{"formula": "Sr2GaN", "sg": "Pnma", "xc": "DFT-r2SCAN", "crystallographic density Dx [g/cm³]": 4.38, "formation energy with respect to competing phases [meV atom⁻¹]": 41, "cohesive energy per atom [eV per atom]": 3.45, "density of states at the Fermi level [per eV per atom]": 0.39}
{"formula": "A15 Nb₃Al", "sg": "Pm3̄n, no. 223", "lab value": "density 7.3 g/cm³ (A15)", "xc": "DFT-r2SCAN", "crystallographic density Dx [g/cm³]": 7.29, "formation energy with respect to competing phases [meV atom⁻¹]": 37, "cohesive energy per atom [eV per atom]": 5.95, "density of states at the Fermi level [per eV per atom]": 1.65}